First-principles data

GAM run on vysotskite (PdS) in P42/m, substitutional molybdenum on the palladium site (site 3 of 3), site fraction 1/16 (remark: doubtful: it includes the strain energy of another functional's geometry) finished: substitutional energy = 1.2 eV
HSE run on MoN in P3m1, substitutional cobalt on the molybdenum site, site fraction 1/18 (remark: doubtful: it includes the strain energy of another functional's geometry) finished: substitutional energy = 0.5 eV
r²SCAN run on AlGa2La4 in R-3m, substitutional tin on the gallium site, site fraction 1/8 finished: substitutional energy = -0.5 eV
GGA-PBEsol run on Ba2BiO6Ta in R-3, substitutional silver on the bismuth site, site fraction 1/4 finished: substitutional energy = 3.2 eV
r²SCAN run on ordered In0.5Ga0.5N in Pm, substitutional zinc on the indium site (site 2 of 3), site fraction 1/6 finished: substitutional energy = 1.2 eV
MACE-MPA-0+D3(BJ) (machine-learned potential) run on ordered Hg0.6Zn0.4Se in Cm, substitutional cadmium on the mercury site (site 2 of 3), site fraction 1/9 finished: substitutional energy = -0.8 eV
r²SCAN run on AsBa2O6Sc in Fm-3m, substitutional germanium on the arsenic site, site fraction 1/4 finished: substitutional energy = 0.4 eV
r²SCAN run on MgBi2O6 in P42/mnm, Co substituting for Bi, 1 in 8 finished: substitutional energy = 1.9 eV